Calculated properties

Compound  Symmetry  System  Theory  Remark  Result
anatase TiO2  I4_1/amd, #141  Sn-on-Ti substitution, spin state with total moment 1 μB for defect charge +1 and 0 μB for defect charge 0  HISS  such values missed their lab check  emission width at 0 K (electron capture at charge +1) 0.64 eV
a-InGaZnO (In:Ga:Zn = 1:1:2)  -  Ga atom (bonded to 4 O; 2.70 Å from the defect) at an O vacancy (charge +2; the missing O was bonded to 1 In and 2 Ga; nearest metals Ga at 1.8 Å, In at 2.4 Å, Ga at 2.7 Å, Ga at 3.2 Å and In at 3.6 Å)  LAK on r2SCAN geometries  such values missed their lab check; a learned potential made the glass  quadrupole coupling C_Q of ⁷¹Ga 20.0 MHz
W(110)/m-HfO2(010)/W(110) stack with 5.6 extra O atoms per nm²  -  W atom (bonded to 2 O at 1.96 to 2.19 Å and 8 W at 2.71 to 3.31 Å; bonded to the added O; in the electrode's outer plane) at interstitial O (1.3 Å outside the electrode's outer plane) in a stack  LAK ΔSCF on r2SCAN geometries  atoms' shifts narrowly missed their lab check; one small model of the interface  core-level W 4f binding-energy shift (relative to the same atom without the defect) 0.38 eV
amorphous Ga-Zn oxide (Ga:Zn = 2:1)  -  O atom (neighbours Ga at 1.85 Å (which has 4 O), Ga at 1.87 Å (4 O), Ga at 1.97 Å (5 O)) (the lower in binding energy of 2 such), defect-free, quenched sample 3, 1 eV broadening, energy scale calibrated to ZnO's measured peak  r2SCAN with a full core hole  such values missed their lab check; a learned potential made the glass  onset of the O K-edge absorption (where the cross-section reaches 0.25 Mb) 532.93 eV; centroid of the O K-edge absorption (over 528 to 548 eV) 538.83 eV; peak energy of the O K-edge absorption (1st of 2 peaks) 534.8 eV; peak energy of the O K-edge absorption (2nd of 2 peaks) 537.2 eV
HfZrO4  Pc, #7  vacancy on the O sublattice adjacent to a Mg-on-Hf substitution, at an O site coordinated by 2 Hf and 2 Zr (mean distance 2.19 Å), magnetic moment 1 μB in charge state -1 and 0 μB in charge state -2, metastable configuration in charge state -1  DD-r2SCAN  such barriers missed their lab check, and real ones can be far lower  classical capture barrier from the configuration-coordinate curves (electron capture at charge -1) 0.14 eV; Marcus capture barrier (electron capture at charge -1) 0.11 eV
a-Ga2O3  -  O atom (bonded to 3 Ga; 3.73 Å from the defect) at interstitial H (charge +1; as a hydroxyl; nearest metals Ga at 2.3 Å, Ga at 2.4 Å, Ga at 2.4 Å, Ga at 2.5 Å and Ga at 2.9 Å)  r²SCAN  not checked against measurements; a learned potential made the glass; without the cell's charged background, about 0.2 eV higher per unit of positive charge; with the core hole its sign may differ  initial-state O 1s binding-energy shift (relative to its element's mean in the defect-free film) -0.40 eV; initial-state O 1s binding-energy shift (relative to the same atom without the defect) 0.17 eV
diffusion of the pair of substitutional W and a vacancy on Ta sites along the (11-21) twin boundary in WC-type TaN  -  -  RPBE  not checked against measurements  migration barrier (along [1-100]) 2.45 eV; migration barrier (along [11-2-6]) 2.08 eV
Ti  P6_3/mmc, #194  Cd solute  optB86b-vdW on r2SCAN geometries  the same calculation in r2SCAN missed its lab check on differences between solutes; this route is in doubt  equilibrium activation energy of diffusion by vacancies, from its most stable site 2.62 eV
AlN  P6_3mc, #186  substitutional Cr on the Al site at a pure-screw threading dislocation (b = c), pure screw, b = [0001] along its own line, minimum-energy core found, single defect in a cell 10.0 Å long along the line  r²SCAN  not checked against measurements  transition level above the bulk valence band (+1/0, at the core) 1.62 eV; transition level above the bulk valence band (0/-1, at the core) 2.31 eV; transition level above the bulk valence band (-1/-2, at the core) 3.21 eV; transition level above the bulk valence band (+2/+1, in the bulk) 0.00 eV; transition level above the bulk valence band (+1/0, in the bulk) 2.23 eV; transition level above the bulk valence band (0/-1, in the bulk) 3.27 eV
amorphous In-Ga-Zn oxide (In:Ga:Zn = 2:3:1)  -  O atom (bonded to 2 In and 2 Ga at 1.94 to 2.33 Å), defect-free, quenched sample 4  r²SCAN  such values missed their lab check; a learned potential made the glass  quadrupole coupling C_Q of ¹⁷O 2.27 MHz; field-gradient asymmetry η 0.54
amorphous La2O3 film on amorphous HfO2  -  O atom (bonded to 4 La at 2.30 to 3.02 Å; 2.8 Å from the defect's centre; 3.0 Å into the amorphous La2O3 from the interface) at an O vacancy (charge 0; 3.5 Å into the amorphous La2O3 from the interface) in a stack  r2SCAN ΔSCF on HSE06 geometries  atoms' shifts narrowly missed their lab check; one small model of the interface; includes a wider rearrangement of the stack; atoms move off their sites; the atoms were relaxed in a higher electronic state  core-level O 1s binding-energy shift (relative to the mean line inside the amorphous La2O3 without the defect) -0.07 eV
a-InGaZnO (In:Ga:Zn = 3:1:1)  -  O atom (bonded to 2 In, 1 Ga and 1 Zn at 1.90 to 2.30 Å), non-defective cell, melt-quench realization 5  r²SCAN  such values missed their lab check; a learned potential made the glass; the sign means little, as η is near 1  quadrupole coupling C_Q of ¹⁷O -2.29 MHz; field-gradient asymmetry η 0.91
planar-constrained hexagonal h-AlN with 8.33% of the cations replaced by Ga and 8.33% by Y  -  cell and ions relaxed to zero stress, single Al40Ga4Y4N48 SQS cell  r2SCAN+rVV10  not checked against measurements  energy relative to the wurtzite phase 246.6 meV per formula unit
InGaZnO4 (R3m) with Y on 6.25% of the In sites (7.7×10²⁰ cm⁻³)  -  crystal with Ga and Zn in separate layers, periodic array of neutral dopants, at the undoped r2SCAN lattice, site symmetry 3m  r²SCAN  not checked against measurements  mean nearest-neighbor distance of Y 2.270 Å; shortest nearest-neighbor distance of Y 2.252 Å; longest nearest-neighbor distance of Y 2.288 Å; displacement of Y from the lattice site 0.16 Å; mean nearest-neighbor distance of the replaced atom in the undoped host 2.188 Å
zinc-blende SiGe  -  interstitial O atom adjacent to an interstitial O atom, an ordered alloy, charge 0, Cs symmetry, local vibrational mode: the 6th highest of 7, in a phonon gap  r²SCAN  -  share of the mode's kinetic energy (on the other of the defect's two O) 0.30; share of the mode's kinetic energy (on a Si 1.61 Å from the defect's O) 0.30; share of the mode's kinetic energy (on a Ge 1.81 Å from the defect's O) 0.12; share of the mode's kinetic energy (on one of the defect's two O) 0.05; angle of the motion from a ⟨111⟩ direction (for the other of the defect's two O) 0 degrees
α-Al2O3  R-3c, #167  Bi-on-Al substitution, spin state with total moment 0 μB for defect charge +2 and 1 μB for defect charge +1  HISS  such values missed their lab check  relaxation energy (charge +2, from the geometry of charge +1) 1.55 eV; Huang Rhys factor (charge +2, from the geometry of charge +1) 33; effective phonon energy (charge +2, along the +2/+1 configuration coordinate) 39 meV; relaxation energy (charge +1, from the geometry of charge +2) 1.72 eV; Huang Rhys factor (charge +1, from the geometry of charge +2) 38; effective phonon energy (charge +1, along the +2/+1 configuration coordinate) 39 meV
atomic H coadsorbed with Cp on Rh(211) (Cp preadsorbed at 1.7 per nm²)  -  1.78 nm² surface supercell  optB88-vdW//rev-vdW-DF2  the same calculation in rev-vdW-DF2 missed its lab check on clean surfaces; the search may have missed a lower arrangement of the layer; the clean surface's cell may differ in width  change in adsorption energy from the clean surface (positive if weaker) -0.03 eV
CoCp(CO)2 adsorbed on 4H-SiC(0001), with one H on each top Si atom  -  1.02 intact molecules per nm²  RPBE-D3//r2SCAN+rVV10  not checked against measurements  adsorption energy (negative if bound) -0.42 eV
hydroxylated m-HfO2(-111) with 2.3 terminal and 2.3 bridging OH groups per nm²  -  gain peak (mostly the C-H stretch of CH3 bonded to Al and Hf; the lower in wavenumber of 2 such) in the infrared difference spectrum (after less before, reacting groups only, field normal to the surface, 20 cm-1 line width) of the step O-H* + AlMe3 → O-AlMe2* + CH4, 1.3 nm² supercell  r2SCAN+rVV10  such values missed their lab check in r2SCAN+rVV10; the product may have lower forms  harmonic wavenumber 2936 cm-1
bare Si(100) p(2×2) surface with tilted dimers  -  Cl atom (in ClMoO2; bonded to Mo) of reacted MoO2Cl2 (split into ClMoO2 (on Si) and Cl (on Si)), surface coverage 0.85 nm⁻²  PBEsol ΔSCF on r2SCAN+rVV10 geometries  not checked against measurements; other products may be lower  core-level Cl 2p3/2 binding-energy shift (relative to Cl bonded to Mo in gaseous MoO2Cl2) -2.73 eV
amorphous In-Ga oxide (In:Ga = 1:1)  -  In atom (bonded to 5 O at 2.11 to 2.21 Å), defect-free, quenched sample 8  HSE06 on r2SCAN geometries  such values missed their lab check, which had only other elements; a learned potential made the glass  quadrupole coupling C_Q of ¹¹⁵In 126 MHz
adsorbed N2O on Me-amd-precovered (2.5 nm⁻²) Ir(111)  -  1.61 nm² cell, Me-amd: N,N'-dimethylacetamidinate  optB88-vdW//rev-vdW-DF2  the same calculation in rev-vdW-DF2 missed its lab check on clean surfaces; the clean surface's cell may differ in width  change in adsorption energy from the clean surface (positive if weaker) -0.55 eV
pre-reactive complex for the protonolysis reaction Ta(CH3)3Cl2 + HBr → Ta(CH3)2BrCl2 + CH4 in the gas phase  -  singlet state  PBE0-D3(BJ)//ωB97X-D3(BJ)  not checked against measurements  enthalpy at 298 K relative to the separated reactants -11.8 kJ/mol
baddeleyite (ZrO2)  -  Sr-on-Zr substitution adjacent to a C-on-O substitution, charge -2, at a 4-fold site of O, C1 symmetry, local vibrational mode: the only one, an asymmetric Zr-C-Zr stretch  PBEsol at r2SCAN's lattice  its lab check passed, but had no case like this; the structure may be metastable in r2SCAN  harmonic wavenumber 859 cm-1
Ru(CH2CHCH2)2(cod) adsorbed on Ru(0001) precovered with 7.5 NH per nm²  -  1.59 nm² cell, cod: 1,5-cyclooctadiene  rev-vdW-DF2  the layer has a lower arrangement that the search missed  longest Ru-C bond length within the adsorbate 2.28 Å; longest C-C bond length within the adsorbate 1.54 Å
heavily calcium-doped GaAs (F-43m, 1.4×10²¹ dopant atoms/cm³ on 6.25% of the gallium sites)  -  neutral dopants on a regular lattice, r2SCAN cell of the dopant-free crystal, SOC off  LAK on r2SCAN geometries  not checked against measurements; the mass is rough, as the band is strongly mixed  band velocity relative to the undoped band's (corrected for the array's band folding, at the Fermi surface) 0.62
a-InZnO (In:Zn = 1:1)  -  In atom (neighbours O at 2.06, 2.07, 2.16, 2.23 and 2.31 Å; nearest metal Zn at 3.20 Å; 3.67 Å from the defect) at an O vacancy (charge +2; the missing O was bonded to 2 In and 2 Zn; nearest metals Zn at 2.1 Å, Zn at 2.2 Å, In at 2.3 Å, In at 2.8 Å and In at 3.3 Å)  LAK ΔSCF on r2SCAN geometries  not checked against measurements; a learned potential made the glass; without the cell's charged background, about 0.2 eV higher per unit of positive charge  core-level In 3d binding-energy shift (relative to its element's mean in the defect-free film) 0.60 eV
alpha-quartz SiO2  P3221  Ge on Si's site next to interstitial Na, net spin 1 μB at charge 0 and 0 μB at charge -1, in a metastable form at charge -1  HISS  one charge is never the lowest (negative U); this method missed its lab check  transition level above valence band (0/-1) 6.26 eV; transition level below conduction band (0/-1) 2.71 eV
hydrolytic cleavage of the Si-O bond in aqueous Si(CH3)(OH)2-OH (a cluster representing a low-k OSG dielectric)  -  model with 3 extra explicit waters, reacting associatively in pure water  ωB97M-V/SMD//B3LYP-D4  this method missed its lab check  gas-phase electronic part of the Gibbs energy barrier at 25 °C 31.4 kJ/mol; continuum solvation part of the Gibbs energy barrier at 25 °C 20.5 kJ/mol; zero-point part of the Gibbs energy barrier at 25 °C 15.0 kJ/mol; thermal enthalpy part of the Gibbs energy barrier at 25 °C -5.6 kJ/mol; entropic (-TΔS) part of the Gibbs energy barrier at 25 °C 54.3 kJ/mol
cubic Y2O3  Ia-3  Ge on Y's site next to N on O's site, charge -2, on the Y site with 6 O at 2.28 Å, atom: N with 1 Ge at 1.86 Å and 3 Y at 2.28 to 2.36 Å, part of the defect  HSE06 ΔSCF on r2SCAN geometries  such values missed their lab check  core-level N 1s binding-energy shift (relative to N on O's site at charge -1) 0.65 eV
SiH3CH3* → SiH2CH3* + H* on Ni/Si-terminated NiSi(111) with 1.7 preadsorbed CH2CHCH2 per nm²  -  1.16 nm² surface supercell  harmonic transition-state theory on optB88-vdW//rev-vdW-DF2  the same calculation in rev-vdW-DF2 missed its lab check on clean surfaces' barriers  log10 of the forward rate constant in s⁻¹ (200 °C) 10.2; log10 of the forward rate constant in s⁻¹ (300 °C) 10.5; log10 of the forward rate constant in s⁻¹ (400 °C) 10.6; log10 of the backward rate constant in s⁻¹ (300 °C, per site at unit coverages) 1.5; log10 of the reaction probability per collision from the gas (300 °C, if the layer doesn't block it) -0.8
amorphous Al2O3 on amorphous In3GaZn2O8  -  In atom (bonded to 5 O at 2.20 to 2.46 Å and 1 Al at 2.89 Å; 1.8 Å from the defect's centre; 1.0 Å into the amorphous In3GaZn2O8 from the interface) at an O vacancy (charge 0; 0.6 Å into the amorphous In3GaZn2O8 from the interface) in a stack  HSE06 ΔSCF  atoms' shifts narrowly missed their lab check; one small model of the interface  core-level In 3d binding-energy shift (relative to the same atom without the defect) -0.51 eV